Computed values

Calculations on the neutral Oᵢ defect in cubic titanium gallium oxide (Ti₆Ga₂O) (Fm-3m) (36-atom cell, from the pure elements) with MS-PBEl (remark: doubtful: it includes the strain energy of another functional's geometry) yield a formation enthalpy of -2.58 eV.
Calculations on the neutral V_Br defect in cubic francium tin bromide (FrSnBr₃) (Pm-3m) (35-atom cell, from the pure elements) with r2SCAN meta-GGA (remark: doubtful) yield a formation enthalpy of 3.05 eV.